an isolated pair of neutral S and Nb atoms, lowest electronic state found, relative to the separate atoms
functional: scalar-relativistic Hartree-Fock
remark: not checked against measurements
interaction energy (1.8 Å apart): 0.276 eV
interaction energy (2 Å apart): -2.015 eV

an isolated pair of neutral As and Pd atoms, lowest electronic state found, relative to the separate atoms
functional: scalar-relativistic Hartree-Fock
remark: not checked against measurements
interaction energy (0.3 Å apart): 9400.3 eV
interaction energy (0.35 Å apart): 6277.9 eV
interaction energy (0.4 Å apart): 4401.9 eV
interaction energy (0.45 Å apart): 3171.7 eV
interaction energy (0.5 Å apart): 2253.8 eV
interaction energy (0.6 Å apart): 1209.1 eV

an isolated pair of neutral O and Ta atoms, lowest electronic state found, relative to the separate atoms
functional: scalar-relativistic r²SCAN
remark: not checked against measurements; lacks spin-orbit coupling, which matters here
interaction energy (1.4 Å apart): -4.408 eV
interaction energy (1.5 Å apart): -6.973 eV

Si + P system (two neutral atoms in free space), zero of energy at infinitely separated atoms, lowest electronic state obtained
functional: scalar-relativistic ωB97M-V
remark: not checked against measurements
interaction energy (0.125 Å apart): 10666.6 eV
interaction energy (0.15 Å apart): 7830.7 eV
interaction energy (0.2 Å apart): 4565.2 eV
interaction energy (0.25 Å apart): 2868.4 eV
interaction energy (0.3 Å apart): 1924.9 eV
interaction energy (0.35 Å apart): 1370.6 eV

B + Hf system (two neutral atoms in free space), zero of energy at infinitely separated atoms, lowest electronic state obtained
functional: scalar-relativistic MP2
remark: not checked against measurements
interaction energy (0.5 Å apart): 559.6 eV
interaction energy (0.6 Å apart): 313.6 eV

single gas-phase pair of neutral Mg atoms, zero of energy at infinitely separated atoms, lowest electronic state obtained
functional: scalar-relativistic Hartree-Fock
remark: not checked against measurements
interaction energy (0.8 Å apart): 99.17 eV
interaction energy (0.9 Å apart): 62.35 eV
interaction energy (1 Å apart): 41.22 eV
interaction energy (1.1 Å apart): 28.75 eV
interaction energy (1.2 Å apart): 21.10 eV
interaction energy (1.3 Å apart): 16.16 eV

H + Cr system (two neutral atoms in free space), zero of energy at infinitely separated atoms, lowest electronic state obtained
functional: scalar-relativistic r²SCAN
remark: not checked against measurements
interaction energy (0.05 Å apart): 4865.3 eV
interaction energy (0.07 Å apart): 3093.5 eV
interaction energy (0.1 Å apart): 1840.3 eV
interaction energy (0.125 Å apart): 1303.2 eV
interaction energy (0.15 Å apart): 972.1 eV
interaction energy (0.2 Å apart): 594.2 eV

Zn + In system (two neutral atoms in free space), zero of energy at infinitely separated atoms, lowest electronic state obtained
functional: scalar-relativistic MP2
remark: not checked against measurements
interaction energy (1.4 Å apart): 27.52 eV
interaction energy (1.5 Å apart): 18.15 eV
interaction energy (1.6 Å apart): 11.97 eV
interaction energy (1.8 Å apart): 5.067 eV
interaction energy (2 Å apart): 1.983 eV
interaction energy (2.2 Å apart): 0.601 eV

Li + Si system (two neutral atoms in free space), zero of energy at infinitely separated atoms, lowest electronic state obtained
functional: scalar-relativistic r²SCAN
remark: not checked against measurements
interaction energy (0.05 Å apart): 8691.1 eV
interaction energy (0.07 Å apart): 5572.9 eV
interaction energy (0.1 Å apart): 3339.1 eV
interaction energy (0.125 Å apart): 2353.3 eV
interaction energy (0.15 Å apart): 1735.9 eV
interaction energy (0.2 Å apart): 1044.8 eV

He + Au system (two neutral atoms in free space), zero of energy at infinitely separated atoms, lowest electronic state obtained
functional: scalar-relativistic r²SCAN
remark: not checked against measurements
interaction energy (0.1 Å apart): 9630.1 eV
interaction energy (0.125 Å apart): 6560.7 eV
interaction energy (0.15 Å apart): 4667.1 eV
interaction energy (0.2 Å apart): 2583.7 eV
interaction energy (0.25 Å apart): 1582.4 eV
interaction energy (0.3 Å apart): 1042.8 eV

V + Rh system (two neutral atoms in free space), zero of energy at infinitely separated atoms, lowest electronic state obtained
functional: scalar-relativistic LDA
remark: not checked against measurements
interaction energy (0.6 Å apart): 961.9 eV
interaction energy (0.7 Å apart): 527.7 eV
interaction energy (0.8 Å apart): 294.8 eV
interaction energy (0.9 Å apart): 169.8 eV
interaction energy (1 Å apart): 99.23 eV
interaction energy (1.1 Å apart): 56.96 eV

an isolated pair of neutral In and Tl atoms, lowest electronic state found, relative to the separate atoms
functional: scalar-relativistic CCSD(T)
remark: not checked against measurements; lacks spin-orbit coupling, which matters here
interaction energy (1.2 Å apart): 145.9 eV
interaction energy (1.3 Å apart): 94.66 eV
interaction energy (1.4 Å apart): 61.34 eV
interaction energy (1.5 Å apart): 39.83 eV
interaction energy (1.6 Å apart): 25.85 eV
interaction energy (1.8 Å apart): 10.65 eV

an isolated pair of neutral Cr and Pt atoms, lowest electronic state found, relative to the separate atoms
functional: scalar-relativistic LDA
remark: not checked against measurements; lacks spin-orbit coupling, which matters here
interaction energy (1.6 Å apart): 2.732 eV
interaction energy (1.8 Å apart): -2.280 eV
interaction energy (2 Å apart): -3.861 eV

Tc + Pb system (two neutral atoms in free space), zero of energy at infinitely separated atoms, lowest electronic state obtained
functional: scalar-relativistic MP2
remark: not checked against measurements; lacks spin-orbit coupling, which matters here
interaction energy (2.2 Å apart): -0.071 eV
interaction energy (2.4 Å apart): -1.200 eV

Ti + Kr system (two neutral atoms in free space), zero of energy at infinitely separated atoms, lowest electronic state obtained
functional: scalar-relativistic Hartree-Fock
remark: not checked against measurements
interaction energy (1.2 Å apart): 64.90 eV
interaction energy (1.3 Å apart): 45.84 eV
interaction energy (1.4 Å apart): 32.65 eV
interaction energy (1.5 Å apart): 23.48 eV
interaction energy (1.6 Å apart): 16.90 eV
interaction energy (1.8 Å apart): 8.776 eV

Xe + Hf system (two neutral atoms in free space), zero of energy at infinitely separated atoms, lowest electronic state obtained
functional: scalar-relativistic Hartree-Fock
remark: not checked against measurements; lacks spin-orbit coupling, which matters here
interaction energy (3.25 Å apart): 0.535 eV
interaction energy (3.5 Å apart): 0.348 eV

Cl + Fe system (two neutral atoms in free space), zero of energy at infinitely separated atoms, lowest electronic state obtained
functional: scalar-relativistic r²SCAN
remark: not checked against measurements
interaction energy (0.2 Å apart): 8444.8 eV
interaction energy (0.25 Å apart): 5310.1 eV
interaction energy (0.3 Å apart): 3473.6 eV
interaction energy (0.35 Å apart): 2349.7 eV
interaction energy (0.4 Å apart): 1631.7 eV
interaction energy (0.45 Å apart): 1167.4 eV

K + Te system (two neutral atoms in free space), zero of energy at infinitely separated atoms, lowest electronic state obtained
functional: scalar-relativistic r²SCAN
remark: not checked against measurements
interaction energy (0.25 Å apart): 10199.3 eV
interaction energy (0.3 Å apart): 6715.2 eV
interaction energy (0.35 Å apart): 4530.8 eV
interaction energy (0.4 Å apart): 3185.5 eV
interaction energy (0.45 Å apart): 2319.1 eV
interaction energy (0.5 Å apart): 1741.0 eV

an isolated pair of neutral Zr and In atoms, lowest electronic state found, relative to the separate atoms
functional: scalar-relativistic Hartree-Fock
remark: not checked against measurements
interaction energy (0.3 Å apart): 11480.2 eV
interaction energy (0.35 Å apart): 7899.7 eV
interaction energy (0.4 Å apart): 5457.1 eV
interaction energy (0.45 Å apart): 3873.4 eV
interaction energy (0.5 Å apart): 2847.1 eV
interaction energy (0.6 Å apart): 1645.5 eV

H + Te system (two neutral atoms in free space), zero of energy at infinitely separated atoms, lowest electronic state obtained
functional: scalar-relativistic r²SCAN
remark: not checked against measurements
interaction energy (0.05 Å apart): 9689.4 eV
interaction energy (0.07 Å apart): 6047.0 eV
interaction energy (0.1 Å apart): 3509.5 eV
interaction energy (0.125 Å apart): 2427.3 eV
interaction energy (0.15 Å apart): 1772.5 eV
interaction energy (0.2 Å apart): 1058.9 eV

Cl + Sr system (two neutral atoms in free space), zero of energy at infinitely separated atoms, lowest electronic state obtained
functional: scalar-relativistic MP2
remark: not checked against measurements
interaction energy (0.2 Å apart): 11762.3 eV
interaction energy (0.35 Å apart): 3255.2 eV
interaction energy (0.4 Å apart): 2355.9 eV
interaction energy (0.45 Å apart): 1706.6 eV
interaction energy (0.5 Å apart): 1240.9 eV
interaction energy (0.6 Å apart): 709.7 eV

an isolated pair of neutral Cr and Ta atoms, lowest electronic state found, relative to the separate atoms
functional: scalar-relativistic PBE0
remark: not checked against measurements
interaction energy (0.3 Å apart): 9694.3 eV
interaction energy (0.35 Å apart): 6448.2 eV
interaction energy (0.4 Å apart): 4377.3 eV
interaction energy (0.45 Å apart): 3039.9 eV
interaction energy (0.5 Å apart): 2167.1 eV
interaction energy (0.6 Å apart): 1169.5 eV

H + S system (two neutral atoms in free space), zero of energy at infinitely separated atoms, lowest electronic state obtained
functional: scalar-relativistic CCSD(T)
remark: not checked against measurements
interaction energy (0.6 Å apart): 33.50 eV
interaction energy (0.7 Å apart): 17.47 eV
interaction energy (0.8 Å apart): 7.976 eV
interaction energy (0.9 Å apart): 2.400 eV
interaction energy (1 Å apart): -0.801 eV
interaction energy (1.1 Å apart): -2.550 eV

Fe + Au system (two neutral atoms in free space), zero of energy at infinitely separated atoms, lowest electronic state obtained
functional: scalar-relativistic PBE0
remark: not checked against measurements
interaction energy (0.8 Å apart): 429.0 eV
interaction energy (0.9 Å apart): 255.9 eV
interaction energy (1 Å apart): 157.4 eV
interaction energy (1.1 Å apart): 99.24 eV
interaction energy (1.2 Å apart): 63.77 eV
interaction energy (1.3 Å apart): 40.94 eV

Mn + Pb system (two neutral atoms in free space), zero of energy at infinitely separated atoms, lowest electronic state obtained
functional: scalar-relativistic r²SCAN
remark: not checked against measurements; lacks spin-orbit coupling, which matters here
interaction energy (1.6 Å apart): 15.57 eV
interaction energy (1.8 Å apart): 5.785 eV
interaction energy (2 Å apart): 1.236 eV
interaction energy (2.2 Å apart): -0.790 eV
interaction energy (2.4 Å apart): -1.594 eV

an isolated pair of neutral Ca and Ag atoms, lowest electronic state found, relative to the separate atoms
functional: scalar-relativistic MP2
remark: not checked against measurements
interaction energy (1.3 Å apart): 35.65 eV
interaction energy (1.4 Å apart): 23.60 eV
interaction energy (1.5 Å apart): 15.49 eV
interaction energy (1.6 Å apart): 10.17 eV
interaction energy (1.8 Å apart): 4.224 eV
interaction energy (2 Å apart): 1.357 eV

Mg + Ir system (two neutral atoms in free space), zero of energy at infinitely separated atoms, lowest electronic state obtained
functional: scalar-relativistic r²SCAN
remark: not checked against measurements; lacks spin-orbit coupling, which matters here
interaction energy (1.5 Å apart): 11.17 eV
interaction energy (1.6 Å apart): 6.827 eV
interaction energy (1.8 Å apart): 1.613 eV
interaction energy (2 Å apart): -0.596 eV
interaction energy (2.2 Å apart): -1.448 eV

H + Ar system (two neutral atoms in free space), zero of energy at infinitely separated atoms, lowest electronic state obtained
functional: scalar-relativistic LDA
remark: not checked against measurements
interaction energy (2 Å apart): 0.175 eV
interaction energy (2.2 Å apart): 0.056 eV
interaction energy (2.4 Å apart): -0.002 eV
interaction energy (2.6 Å apart): -0.026 eV

P + Sc system (two neutral atoms in free space), zero of energy at infinitely separated atoms, lowest electronic state obtained
functional: scalar-relativistic MP2
remark: not checked against measurements
interaction energy (0.15 Å apart): 10957.4 eV
interaction energy (0.2 Å apart): 6278.3 eV
interaction energy (0.25 Å apart): 3989.4 eV
interaction energy (0.35 Å apart): 1885.5 eV
interaction energy (0.4 Å apart): 1326.5 eV
interaction energy (0.45 Å apart): 962.6 eV

an isolated pair of neutral Ar and Hf atoms, lowest electronic state found, relative to the separate atoms
functional: scalar-relativistic PBE0
remark: not checked against measurements; lacks spin-orbit coupling, which matters here
interaction energy (1.6 Å apart): 14.18 eV
interaction energy (1.8 Å apart): 6.708 eV
interaction energy (2 Å apart): 3.230 eV
interaction energy (2.2 Å apart): 1.626 eV
interaction energy (2.4 Å apart): 0.861 eV
interaction energy (2.6 Å apart): 0.504 eV

Rh + Xe system (two neutral atoms in free space), zero of energy at infinitely separated atoms, lowest electronic state obtained
functional: scalar-relativistic MP2
remark: not checked against measurements
interaction energy (0.35 Å apart): 9062.5 eV
interaction energy (0.4 Å apart): 6274.5 eV
interaction energy (0.45 Å apart): 4544.5 eV
interaction energy (0.5 Å apart): 3378.4 eV
interaction energy (0.6 Å apart): 1922.3 eV
interaction energy (0.7 Å apart): 1110.7 eV

Ne + Tc system (two neutral atoms in free space), zero of energy at infinitely separated atoms, lowest electronic state obtained
functional: scalar-relativistic r²SCAN
remark: not checked against measurements; r2SCAN's free Tc atom has a configuration that isn't the lowest in CCSD(T)
interaction energy (1.4 Å apart): 12.75 eV
interaction energy (1.5 Å apart): 8.513 eV
interaction energy (1.6 Å apart): 5.882 eV
interaction energy (1.8 Å apart): 2.645 eV
interaction energy (2 Å apart): 1.201 eV
interaction energy (2.2 Å apart): 0.571 eV